First-principles data

crystal	space group	functional	result	experiment
CsNaCo4As4	P4/mmm	DFT-r2SCAN	density 6.01 g/cm³; energy above competing phases 0 meV/atom; cohesive energy 3.55 eV/atom; states at Fermi level 0.35 per eV per atom	-
Li2PtAu	I4/mmm	DFT-PBEsol	density 12.20 g/cm³; states at Fermi level 0.27 per eV per atom	-
monoclinic SbSeCl	#11	r²SCAN+D4	density 4.26 g/cm³	-
Zr2SnO6	P312	DFT-r2SCAN	density 5.88 g/cm³; cohesive energy 6.48 eV/atom	-
cubic V2TcRu	#225	DFT-PBEsol	density 9.45 g/cm³; states at Fermi level 1.07 per eV per atom	-
AgRhS2	R3m	DFT-r2SCAN	density 6.29 g/cm³; energy above competing phases 38 meV/atom; cohesive energy 3.98 eV/atom	-
In3ICl2	C2/m	r²SCAN+rVV10	density 4.83 g/cm³; cohesive energy 2.84 eV/atom	-
monoclinic CsRbNaPO4	#11	DFT-r2SCAN	density 4.01 g/cm³; energy above competing phases -4 meV/atom; cohesive energy 4.53 eV/atom	-
tetragonal BaRuC	#131	r²SCAN+rVV10	density 6.30 g/cm³; cohesive energy 5.07 eV/atom; states at Fermi level 0.76 per eV per atom	-
orthorhombic KNaSO4	#63	DFT-r2SCAN	density 2.64 g/cm³; cohesive energy 4.31 eV/atom	-
trigonal Re3B2C	#156	DFT-r2SCAN	density 15.92 g/cm³; energy above competing phases 21 meV/atom; cohesive energy 7.35 eV/atom; states at Fermi level 0.23 per eV per atom	-
SbCl3	R-3	r²SCAN+D4	density 2.73 g/cm³	SbCl3 (orthorhombic, Pnma): density 3.14 g/cm³ (298 K)
LaRh4Al6	P-6m2	DFT-r2SCAN	density 6.53 g/cm³; energy above competing phases 145 meV/atom; cohesive energy 5.15 eV/atom; states at Fermi level 0.42 per eV per atom	-
monoclinic CaFeAgAs2	#14	DFT-r2SCAN	density 5.58 g/cm³; energy above competing phases 13 meV/atom; cohesive energy 3.64 eV/atom	-
monoclinic Tb4N2Se3	#12	r²SCAN+rVV10	density 7.26 g/cm³; energy above competing phases -11 meV/atom	-
hexagonal YBiH2	#194	DFT-r2SCAN	density 7.38 g/cm³; cohesive energy 3.31 eV/atom; states at Fermi level 0.199 per eV per atom	-